PBEsol ΔSCF on r²SCAN+rVV10 geometries run on clean (0001) surface of β-Si₃N₄, Ta atom (in C10H29N5Ta; bonded to 5 N, and to N of the surface) of reacted Ta(NMe2)5 (split into C8H23N4Ta (on N and Si), H (on N) and C2H6N (on Si)), at a coverage of 0.67/nm² (remark: not checked against measurements; the surface is metastable, as it has a lower form; other products may be lower; less sure for a transition metal in a compound) finished: core-level Ta 4f7/2 binding-energy shift (relative to Ta bonded to 5 N in gaseous Ta(NMe2)5) = 1.95 eV
CCSD(T)//ωB97X-D3(BJ) run on reaction NbI₅(g) + SiH₂Cl₂(g) → Nb(SiHCl₂)I₄(g) + HI(g) (remark: not checked against measurements; an atom bridges the metal and another atom in the product) finished: reaction enthalpy at 298 K = 78.6 kJ/mol
HSE06 run on monoclinic gallia, carbon–sulfur defect pair (C(O)–S(O)), charge +1, spin 1/2, on the O site with 3 Ga at a mean 1.91 Å and the O site with 3 Ga at a mean 1.91 Å, about C1 symmetry, nucleus: O with 3 Ga at 1.84 to 1.92 Å, 2.9 Å from the atom with the most spin (remark: this charge is never the stable one) finished: net p spin on the atom (in its PAW sphere) = 0.023 electrons
RPBE//rev-vdW-DF2 run on H-transfer step from adsorbed CH₂C(C)OH to the Ir(100) surface, CH₂C(C)OH* → CHC(C)OH* + H* (remark: not checked against measurements) finished: reaction energy (each species adsorbed separately) = -0.20 eV
r²SCAN+rVV10 run on clean NiO(100) slab, etch step SF4(g) → F (on 1 Ni) + SF3 (on 2 Ni and 1 O), with the surface's Ni-O parted (SF4 breaking its S-F bond), 1.38 nm^2 surface supercell (remark: no Hubbard U) finished: zero-point correction to the reaction energy (from the separated reactants to the product) = 0.02 eV
LC-ωPBE-D3(BJ)/SMD//B3LYP-D4 run on Si(CH₃)(NH₂)₂-NHSiH₃ + OH⁻ + N(CH₃)₄⁺ reaction (aqueous, Si-N cleavage, SiCN cluster model), extra explicit H2O: 3, etchant: 1 mol/L, preassociated, mechanism: associative, path: alternative to lowest found (remark: this method missed its lab check; ωB97M-V's Si-N barriers are far below those from measured etch rates) finished: Gibbs energy barrier at 25 °C (largest rise from the reactants or any minimum reached first) = 85.8 kJ/mol
r²SCAN on r²SCAN+rVV10 geometries run on ZrSiO₄ with an amorphous structure, one Ne atom, lowest-energy site in one cell, centered 2.82 Å from the nearest atom of the pristine glass, shortest contact Ne–O 2.83 Å (remark: not checked against measurements; a learned potential made the glass) finished: solution energy (from the free gas, negative if bound) = -0.04 eV
r2SCAN run on a-In-Ga-O (cation ratio In:Ga = 1:2), O atom (bonded to 1 In and 2 Ga; 2.52 Å from the defect) at an O vacancy with one H 2.3 Å away (charge -1; as H on metal; the missing O was bonded to 1 In and 3 Ga; the metals nearest to the vacant site are Ga at 1.6 Å, Ga at 1.7 Å, Ga at 2.3 Å, In at 2.7 Å and Ga at 3.3 Å) (remark: such values missed their lab check; a learned potential made the glass; metals trap two of the electrons, and in HSE06 such forms are almost never as stable as charge +1; the sign means little, as η is near 1) finished: quadrupole coupling C_Q of ¹⁷O = -4.13 MHz, field-gradient asymmetry η = 0.99
r2SCAN run on a-Ga-Zn-O (cation ratio Ga:Zn = 5:1), O atom (bonded to 3 Ga; 3.97 Å from the defect) at interstitial H (charge -1; as H on metal; nearest metals Ga at 1.5 Å, Zn at 2.0 Å, Ga at 3.0 Å, Ga at 3.3 Å and Ga at 3.3 Å) (remark: not checked against measurements; a learned potential made the glass; usually not the lowest form at this charge; includes a lasting rearrangement of the glass; without the cell's charged background, about 0.2 eV higher per unit of positive charge; with the core hole its sign may differ) finished: initial-state O 1s binding-energy shift (relative to its element's mean in the defect-free film) = 0.00 eV, initial-state O 1s binding-energy shift (relative to the same atom without the defect) = -0.23 eV
RPBE run on a single W adatom on Ta(110) with Cr in a quarter of its top layer (remark: not checked against measurements; the added element's arrangement is assumed) finished: hopping diffusion barrier in the easiest direction = 1.680 eV, barrier for exchange with a surface atom = 0.935 eV
r²SCAN+rVV10 run on InGaZnO₄ with an amorphous structure, reaction In-O + HBr → In-Br + H-O of one molecule with one In-O bond, for cleavage of one typical In–O bond of length 2.2 Å, In center bound to 5 O, departing O bound to 2 Zn and 2 In, angles at O of 103°, 104° and 105° to the bond (remark: this method missed its lab check on reaction energies; a learned potential made the glass; other bonds change too; the search is unsure in glasses with a metal; the molecule falls apart with no barrier) finished: reaction energy (from the free gas and the empty glass, negative if favourable) = 1.31 eV
PBEsol run on cubic boron arsenide (F4̄3m, No. 216), germanium in an interstitial position (Geᵢ), in the energetically most favorable arrangement on its migration route (remark: not checked against measurements) finished: lowest principal value of the elastic dipole (positive if it expands the crystal) (charge 0) = 17.8 eV, middle principal value of the elastic dipole (positive if it expands the crystal) (charge 0) = 22.3 eV, highest principal value of the elastic dipole (positive if it expands the crystal) (charge 0) = 38.6 eV
r2SCAN run on amorphous indium gallium zinc oxide with an atomic ratio of In:Ga:Zn = 1:4:1, O atom (bonded to 2 In, 1 Ga and 1 Zn; 2.73 Å from the defect) at interstitial H (charge -1; as H on metal; nearest metals Ga at 1.6 Å, Zn at 1.8 Å, Ga at 2.8 Å, Ga at 2.9 Å and In at 3.1 Å) (remark: not checked against measurements; a learned potential made the glass; usually not the lowest form at this charge; includes a lasting rearrangement of the glass; without the cell's charged background, about 0.2 eV higher per unit of positive charge; with the core hole its sign may differ) finished: initial-state O 1s binding-energy shift (relative to its element's mean in the defect-free film) = 0.03 eV, initial-state O 1s binding-energy shift (relative to the same atom without the defect) = -0.22 eV
HSE06 on r²SCAN geometries run on amorphous In-Ga-Zn oxide (In:Ga:Zn = 1:1:2), 36 Zn atoms, defect-free, quenched sample 7 (remark: such values missed their lab check; a learned potential made the glass) finished: mean size of the quadrupole coupling C_Q of ⁶⁷Zn (over all) = 25.3 MHz, mean size of the quadrupole coupling C_Q of ⁶⁷Zn (over the 33 bonded to 4 O) = 24.9 MHz
r²SCAN molecular dynamics run on amorphous SiO₂ with free OH at a surface density of 1.4 groups/nm², one impact of a neutral 25 eV H atom, normal incidence, impact parameters 0.34 Å to O (0.6 Å deep) and 1.46 Å to Si (1.2 Å deep), slab at 0 K, depth measured from the topmost host atom, positive inward (remark: one trajectory, not a mean; a learned potential made the glass) finished: kinetic energy of the slab (at 5.2 fs) = 2.52 eV, kinetic energy of the slab (at 6.2 fs) = 2.57 eV, kinetic energy of the slab (at 15.8 fs) = 1.60 eV, kinetic energy of the slab (at 26.4 fs) = 2.15 eV, kinetic energy of the slab (at 37.8 fs) = 1.97 eV, kinetic energy of the slab (at 48 fs) = 2.25 eV
TASK run on extra O atom at an interstitial site near the amorphous HfO₂/amorphous SiO₂ interface, site 1.0 Å deep on the a-HfO₂ side of interface 2, coordination 2 Hf + 1 O for q = +2, 2 Hf + 1 Si for q = -2 (remark: one site in one model; the defect moves or rebonds away from this site; the same calculation in HSE06 missed its lab check) finished: effective correlation energy U (charge +1) = -1.02 eV, effective correlation energy U (charge 0) = 2.02 eV
r2SCAN run on interfacial P replacing Al in the CSL-matched Al₃Sc/3C-SiC (111)/(111) interface with Si-terminated 3C-SiC, most open Al site substituted (one solute per 1.16 nm²), 4:13 commensurate cells, misorientation 13.9°, SiC strains 4.1% and 4.1% (remark: not checked against measurements; an idealized interface, with no sites tried inside the SiC) finished: segregation energy from a substitutional site in bulk Al3Sc (negative if bound) = -0.56 eV
r²SCAN ΔSCF on r²SCAN+rVV10 geometries run on pristine molybdenum (110) substrate, W atom (bonded to 4 N, and to Mo of the surface) of intact adsorbed W(NtBu)2(NMe2)2, at a coverage of 0.65/nm² (remark: its lab check passed, but had no case like this; partly dissociated, with a bond stretched by over 18%; its calibration, in a metal, may not carry over; at best metastable, as a reacted form is lower; less sure for a transition metal in a compound) finished: core-level W 4f7/2 binding energy (from the Fermi level, calibrated to one measured line) = 31.93 eV
r²SCAN+rVV10//rev-vdW-DF2 run on *Rh(CH₂CHCHCH) → *Rh + *CH₂CHCHCH on Rh(100) (remark: the same calculation in rev-vdW-DF2 missed its lab check) finished: activation barrier from the adsorbed reactant = 0.28 eV
PBEsol run on Mn substituting for Sc at the Σ11 (113)[1-10] symmetric tilt grain boundary in L12 Al3Sc, one solute atom per 1.11 nm² (remark: not checked against measurements) finished: segregation energy from a substitutional site in bulk Al3Sc (negative if bound) (most stable site) = -0.67 eV
RPBE//r²SCAN+rVV10 run on fluorinated α-Al₂O₃ (0001) surface with an F coverage of 15.3 nm⁻², reaction Al(acnac)3* → Al vacancy + Al(acnac)3(g) (acnac = 4-iminopent-2-en-2-olate) at a top Al atom (originally bonded to 3 O and 3 F), 1.37 nm^2 surface supercell (remark: not checked against measurements; a state may be metastable) finished: desorption energy of the etch product = -0.39 eV
PW6B95-D3(BJ)//ωB97X-D3(BJ) run on reaction of SiHFI₂ with HF to form SiF₂I₂ and H₂ in the gas phase (remark: the same calculation in ωB97M-V missed its lab check on activation energies) finished: activation enthalpy at 298 K (from separated reactants, singlet path) = 127.8 kJ/mol
HSE06 on r²SCAN+rVV10 geometries run on layered hexagonal (held flat) AlN with Ca on 8.33% of the cation sites and Ti on 8.33% of the cation sites, clamped to the wurtzite phase's (0001) plane at -3% biaxial strain, one quasi-random Al40Ca4Ti4N48 cell (remark: not checked against measurements) finished: energy relative to the wurtzite film = 607.0 meV per formula unit
r²SCAN+rVV10//rev-vdW-DF2 run on the reaction SiH2I2* → SiHI2* + H* on Co/Si-terminated CoSi(100) precovered with 20.5 Co per nm², 1.17 nm² cell (remark: the same calculation in rev-vdW-DF2 missed its lab check on clean surfaces' barriers; the energy of spin polarization is rev-vdW-DF2's; an adsorbed state may be short-lived; it may split as it lands; the saddle is mainly another motion than the bond's breaking; the slab's lower magnetic state isn't used; further bonds break past the saddle) finished: activation barrier from the adsorbed reactant = 0.09 eV
r2SCAN run on tungsten carbide (P6̄m2, No. 187), F at a vacancy trap on the C sublattice, F with 6 W and 8 C neighbors finished: shortest F-W distance = 2.29 Å, shortest F-C distance = 2.81 Å, distance of F from the nearest ideal C site (a vacated one) = 0.00 Å
PBE0-D3(BJ)/SMD//B3LYP-D4 run on cleavage of SiH₂(NH₂)-H at its Si-H bond by the OH⁻ anion in water, a cluster model of hydrogen-rich nitride or polysilazane, associative pathway, 3 additional explicit waters, etchant concentration 1 mol/L (remark: this method missed its lab check) finished: Gibbs energy of the reactant complex relative to the separated reactants (25 °C) = 27.2 kJ/mol, Gibbs energy of the first transition state relative to the separated reactants (Si-O forms, 25 °C) = 44.7 kJ/mol, Gibbs energy of the first intermediate relative to the separated reactants (adduct, 25 °C) = 22.2 kJ/mol, Gibbs energy of the second transition state relative to the separated reactants (H transfer, 25 °C) = 33.8 kJ/mol, Gibbs energy of the second intermediate relative to the separated reactants (adduct, 25 °C) = 10.0 kJ/mol, Gibbs energy of the third transition state relative to the separated reactants (Si-O forms, 25 °C) = 44.1 kJ/mol
PBEsol run on anatase-structured TiO₂–SnO₂ ordered as a (001) superlattice, repeat unit of 1 then 1 cation planes, zero applied stress, space group I4̄m2, ideal anatase parent-cell axes, a ≤ b (remark: the same calculation in r2SCAN+rVV10 missed its lab check) finished: soft-mode share of the ionic permittivity along a = 0.72, soft-mode share of the ionic permittivity along b = 0.72
r2SCAN run on Rh interstitial in a-Ge₂As₃Se₅, q = 0 e, averaged over the simulation cells (remark: not checked against measurements; a learned potential made the glass; charge or spin leaves the guest in some cells; the guest binds to a flaw of the glass in some cells; the glass settles at the lowest site, which raises the barrier) finished: barrier to migrate 10 Å from its lowest site = 1.61 eV
DD-PBE0 on HSE06 geometries run on gallium(III) nitride, lithium–manganese defect pair (Li(Ga)–Mn(Ga)), charge 0, spin 1, about Cs symmetry, nucleus: Ga with 4 N at 1.93 to 2.01 Å, 3.2 Å from the atom with the most spin, mean of 2 alike finished: quadrupole coupling eQVzz/h of ⁶⁹Ga = 19.9 MHz, net spin on the atom (in its Voronoi cell) = 0.009 electrons
optB88-vdW//rev-vdW-DF2 run on Br-transfer step from adsorbed CH₃Br to the W(110) surface, CH₃Br* → CH₃* + Br* (remark: the same calculation in rev-vdW-DF2 missed its lab check) finished: activation barrier from the adsorbed reactant = 0.29 eV, energy of the transition state relative to the gas-phase reactant = -0.55 eV
DD-PBE0 on HSE06 geometries run on anatase TiO2 (I41/amd), vanadium (V, which isn't a vacancy) on Ti's site, charge -1, spin 1, about C2v symmetry, nucleus: Ti with 6 O at 1.88 to 1.99 Å, 3.75 Å from the atom with the most spin, mean of 2 alike finished: net spin on the atom (in its Voronoi cell) = 0.020 electrons
LDA run on cubic zinc-blende GaN with 16.7% of the cations substituted by Mg and 8.33% by Ta, zero external stress, random alloy modelled by one Ga₃₆Mg₈Ta₄N₄₈ SQS (remark: not checked against measurements) finished: lattice constant a = 4.521 Å